Calculated properties

Q: What does PBEsol give for ScSr2VO6 [P4/mmm] (at 2 GPa)?
A: The electronic DOS in a window of about ±0.2 eV centered on the Fermi energy is 0.112 states/eV per atom.

Task: estimate the PBE result for orthorhombic NiFe5 [Cmmm, orthorhombic].
Answer: electronic DOS in a window of about ±0.2 eV centered on the Fermi energy 0.842 states/eV per atom, spin polarisation near the Fermi level -54.10 % and largest on-site spin moment 2.649 Bohr magnetons

Task: estimate the PBE result for tetragonal NbHfS4 [P-4m2, tetragonal].
Answer: electronic DOS in a window of about ±0.2 eV centered on the Fermi energy 0.786 states/eV per atom

Task: estimate the PBEsol result for γ-titanium aluminide [P4/mmm, tetragonal].
Answer: electronic DOS in a window of about ±0.2 eV centered on the Fermi energy 0.917 states/eV per atom, Fermi velocity averaged over the Fermi surface 3.657 10⁵ m/s, Voigt–Reuss–Hill shear modulus 71.05 GPa, modulus of elasticity (Hill average) 178.2 GPa, polycrystalline Poisson's ratio ν (Hill average) 0.254 and polycrystalline P-wave velocity 7.392 km s⁻¹
Measurements on TiAl (L1_0, P4/mmm) find a Young's modulus of 173 GPa (298 K). Measurements on TiAl (γ, P4/mmm) find a shear modulus of 75.7 GPa (298 K) and a Poisson's ratio of 0.238.

Task: estimate the r2SCAN+D3(BJ) result for trigonal CuCdS2 [P3m1, trigonal].
Answer: electronic DOS in a window of about ±0.2 eV centered on the Fermi energy 0.516 states/eV per atom

Q: What does r2SCAN give for rhombohedral NbVCSi [R3m, rhombohedral]?
A: The electronic DOS in a window of about ±0.2 eV centered on the Fermi energy is 0.895 states/eV per atom and the Fermi velocity averaged over the Fermi surface is 3.481 10⁵ m/s.

Q: What does PBE give for trigonal InAg [P-3m1, trigonal] (biaxial ε_∥ = +2%, (0001) plane) (remark: doubtful: the k-mesh, or the interpolation on it, may be too coarse)?
A: The electronic DOS in a window of about ±0.2 eV centered on the Fermi energy is 0.385 states/eV per atom and the Fermi velocity averaged over the Fermi surface is 9.025 10⁵ m/s.

Task: estimate the PBEsol result for Ni5Ga3 [Cmmm] (-2% uniaxial strain along [001]).
Answer: electronic DOS in a window of about ±0.2 eV centered on the Fermi energy 0.435 states/eV per atom, energy relative to the unstrained structure 2.021 meV/atom and uniaxial stress (+ tensile, − compressive) -2.937 GPa

Q: What does PBEsol give for TiNbN2 [C2/m] (-0.75% uniaxial strain along [010])?
A: The electronic DOS in a window of about ±0.2 eV centered on the Fermi energy is 0.417 states/eV per atom, the energy relative to the unstrained structure is 0.748 meV/atom and the uniaxial stress (+ tensile, − compressive) is -2.977 GPa.

Q: What does PBEsol give for tetragonal Ti5C2N3 [I4/mmm, tetragonal] (ε_biax = +1% in the (110) plane, all other strains zero)?
A: The electronic DOS in a window of about ±0.2 eV centered on the Fermi energy is 0.342 states/eV per atom, the energy relative to the unstrained structure is 4.125 meV/atom and the average in-plane stress (tensile positive) is 6.945 GPa.

Q: What does PBE give for cubic WCoSr2S6 [Fm-3m, cubic] (at 4 GPa) (remark: doubtful)?
A: The electronic DOS in a window of about ±0.2 eV centered on the Fermi energy is 0.381 states/eV per atom and the spin polarisation near the Fermi level is 12.16 %.

Task: estimate the PBEsol result for Li2F [P-3m1].
Answer: electronic DOS in a window of about ±0.2 eV centered on the Fermi energy 0.137 states/eV per atom

Q: What does PBEsol give for hexagonal WHfN2 [P-6m2, hexagonal] (shear strain of +2.25% between the [0001] and [11-20] directions)?
A: The electronic DOS in a window of about ±0.2 eV centered on the Fermi energy is 0.164 states/eV per atom and the Fermi velocity averaged over the Fermi surface is 2.615 10⁵ m/s.

Q: What does PBEsol give for tetragonal CoRhFe2 [P4/mmm, tetragonal] (shear strain of +2.25% between the [100] and [001] directions)?
A: The electronic DOS in a window of about ±0.2 eV centered on the Fermi energy is 0.814 states/eV per atom, the Fermi velocity averaged over the Fermi surface is 2.911 10⁵ m/s, the spin polarisation near the Fermi level is -63.78 %, the largest on-site spin moment is 2.904 Bohr magnetons, the energy relative to the unstrained structure is 2.601 meV/atom and the τ is 3.049 GPa.

Task: estimate the LDA result for a 2D slab of ReMoSe4.
Answer: electronic DOS in a window of about ±0.2 eV centered on the Fermi energy 0.424 states/eV per atom

Task: estimate the LDA result for monoclinic Pd2Pt2GeSi3 [Pm, monoclinic] (at 10 GPa).
Answer: electronic DOS in a window of about ±0.2 eV centered on the Fermi energy 0.240 states/eV per atom

Task: estimate the r2SCAN+rVV10 result for orthorhombic NbTaCN [Pmm2, orthorhombic] (+3% [010] uniaxial strain).
Answer: electronic DOS in a window of about ±0.2 eV centered on the Fermi energy 0.541 states/eV per atom and Fermi velocity averaged over the Fermi surface 3.660 10⁵ m/s

Q: What does r2SCAN give for orthorhombic NiPtFe2 [Pmm2, orthorhombic]?
A: The electronic DOS in a window of about ±0.2 eV centered on the Fermi energy is 0.627 states/eV per atom, the Fermi velocity averaged over the Fermi surface is 4.026 10⁵ m/s, the spin polarisation near the Fermi level is -54.62 % and the largest on-site spin moment is 3.157 Bohr magnetons.

Q: What does r2SCAN give for orthorhombic PbAu2P2 [Cmcm, orthorhombic] (biaxial ε_∥ = -1.5%, (010) plane)?
A: The electronic DOS in a window of about ±0.2 eV centered on the Fermi energy is 0.317 states/eV per atom.

Q: What does PBEsol give for tetragonal Fe2LaSrO6 [P4/mmm, tetragonal] (+2% [001] uniaxial strain)?
A: The electronic DOS in a window of about ±0.2 eV centered on the Fermi energy is 0.305 states/eV per atom, the spin polarisation near the Fermi level is -45.55 %, the largest on-site spin moment is 2.688 Bohr magnetons, the energy relative to the unstrained structure is 3.135 meV/atom and the uniaxial stress (+ tensile, − compressive) is 4.729 GPa.

Q: What does PBEsol give for tetragonal PbCuCaO4 [I4mm, tetragonal]?
A: The electronic DOS in a window of about ±0.2 eV centered on the Fermi energy is 0.289 states/eV per atom.

Q: What does PBEsol give for tetragonal RuCuBaAs2 [I-4m2, tetragonal] (+3% [001] uniaxial strain)?
A: The electronic DOS in a window of about ±0.2 eV centered on the Fermi energy is 0.774 states/eV per atom.

Task: estimate the PBEsol result for PdCu4Al4Sn [Cm] (remark: doubtful: the k-mesh, or the interpolation on it, may be too coarse).
Answer: electronic DOS in a window of about ±0.2 eV centered on the Fermi energy 0.235 states/eV per atom

Task: estimate the r2SCAN result for cubic BaFeO3 [Pm-3m].
Answer: electronic DOS in a window of about ±0.2 eV centered on the Fermi energy 0.131 states/eV per atom, spin polarisation near the Fermi level 70.95 %, Voigt–Reuss–Hill shear modulus 96.74 GPa, modulus of elasticity (Hill average) 241.6 GPa, elastic stiffness coefficient c11 252.2 GPa and elastic stiffness coefficient c12 114.0 GPa